Calculated properties

Formula, Case, Method, Remark, Total energy relative to the ferroelectric orthorhombic (Pca2_1) film [meV per formula unit]
monoclinic (P21/c) HfO2 with Y on 6.25% of the cation sites and compensating vacancies on 1.56% of the O sites, "clamped to the polar phase's (111) plane at +3% biaxial strain, in its own lowest orientation, one quasi-random Hf30Y2O63 cell", PBEsol, not checked against measurements, -49.8
Lu-doped tetragonal (P42/nmc) Hf0.5Zr0.5O2 with Lu on 6.25% of cation sites and compensating vacancies on 1.56% of O sites, "on a (001) polar-phase template at -2% epitaxial strain, in its own energetically favored orientation, one Hf15Zr15Lu2O63 quasirandom configuration", HSE06 on r2SCAN+rVV10 geometries, the same calculation in r2SCAN+rVV10 missed its lab check, 14.4
Er-doped tetragonal (P42/nmc) ZrO2 with Er on 6.25% of cation sites and compensating vacancies on 1.56% of O sites, "on a (001) polar-phase template at +2% epitaxial strain, in its own energetically favored orientation, one Zr30Er2O63 quasirandom configuration", PBEsol, "the same calculation in r2SCAN+rVV10 missed its lab check; the tetragonal cell is distorted, and is tetragonal only on average", 5.4
La-doped tetragonal (P42/nmc) HfO2 with La on 6.25% of cation sites and compensating vacancies on 1.56% of O sites, "on a (001) polar-phase template at -2% epitaxial strain, in its own energetically favored orientation, one Hf30La2O63 quasirandom configuration", LDA, "the same calculation in r2SCAN+rVV10 missed its lab check; the tetragonal cell is distorted, and is tetragonal only on average", 20.6
ZrO2:Sr (6.25 cat%) in the monoclinic P21/c phase with compensating V_O on 3.12% of sites, "on a (001) polar-phase template at 0% epitaxial strain, in its own energetically favored orientation, one Zr30Sr2O62 quasirandom configuration", r2SCAN, not checked against measurements, -3.9
antipolar orthorhombic (Pbca) Hf0.5Zr0.5O2 with Sr on 6.25% of the cation sites and compensating vacancies on 3.12% of the O sites, "clamped to the polar phase's (001) plane at -2% biaxial strain, in its own lowest orientation, one quasi-random Hf15Zr15Sr2O62 cell", r2SCAN, not checked against measurements, -48.7
"tin-doped ZrO2, antipolar orthorhombic phase (Pbca), dopant concentration 6.25% of cation sites", "on a (001) polar-phase template at 0% epitaxial strain, in its own energetically favored orientation, one Zr30Sn2O64 quasirandom configuration", LDA, not checked against measurements, -12.1
O-deficient t-ZrO2 (P42/nmc) with 3.12% of O sites vacant and uncompensated, "pseudomorphic to the polar phase's (111) plane biaxially strained by -2%, adopting its own minimum-energy orientation, Zr32O62 cell", LDA, the same calculation in r2SCAN+rVV10 missed its lab check, -14.8
Sc-doped tetragonal (P42/nmc) HfO2 with Sc on 6.25% of cation sites and compensating vacancies on 1.56% of O sites, "on a (001) polar-phase template at 0% epitaxial strain, in its own energetically favored orientation, one Hf30Sc2O63 quasirandom configuration", r2SCAN+rVV10, "this method missed its lab check; the tetragonal cell is distorted, and is tetragonal only on average", 56.8
HfO2:Y (12.5 cat%) in the monoclinic P21/c phase with compensating V_O on 3.12% of sites, "on a (001) polar-phase template at +2% epitaxial strain, in its own energetically favored orientation, one Hf28Y4O62 quasirandom configuration", HSE06 on r2SCAN+rVV10 geometries, not checked against measurements, -65.9
Lu-doped polar orthorhombic HfO2 (Pca2₁) with Lu on 6.25% of cation sites and charge-compensating vacancies on 1.56% of O sites, "on a (111) polar-phase template at 0% epitaxial strain, in its own energetically favored orientation, one Hf30Lu2O63 quasirandom configuration", HSE06 on r2SCAN+rVV10 geometries, not checked against measurements, 0.0
antipolar o-Hf0.5Zr0.5O2 (Pbca) with uncompensated V_O on 1.56% of O sites, "on a (111) polar-phase template at +2% epitaxial strain, in its own energetically favored orientation, one Hf16Zr16O63 quasirandom configuration", HSE06 on r2SCAN+rVV10 geometries, not checked against measurements, -1.8